First-principles data

| formula | symmetry | method | L* value | CIELAB a* | CIELAB b* (+ yellow, − blue) | chroma C* |
|---|---|---|---|---|---|---|
| ScHf₂Sn | Cmcm, no. 63 | DFT (r2SCAN) | 78 | 0.00 | 6 | 6 |
| Ni₅Si₃ | C2/c, no. 15 | DFT (r2SCAN) | 77 | 0.00 | 13 | 13 |
| Ca2TiIr4Si3 | P-4m2 | DFT (r2SCAN) | 75 | 3 | 5 | 6 |
| Rb₂PaTe₃O₁₂ | R3̄m, no. 166 | DFT (r2SCAN) | 36 | 0.00 | -9 | 9 |